Calculations on Mn₂GeO₆ [P3̄1m, trigonal] with r2SCAN meta-GGA yield a formation energy of -1.9 eV atom⁻¹.
With r2SCAN meta-GGA, we obtain for the (211) face of Fe₃Ge [Pm3̄m, cubic] a surface energy σ of 2.0 J m-2.
Calculations on the (101) face of RuOsTe₄ [P2/m, monoclinic] with r2SCAN+rVV10 yield a surface energy σ of 1.4 J m-2.
Calculations on the (001) surface of Bi2NbO4Cl3 [P21/m] with band alignment in G0W0 (on r2SCAN's bands) yield an ionization energy (G0W0) of 8.57 eV and an electron affinity χ at the G_0W_0 level of 5.25 eV.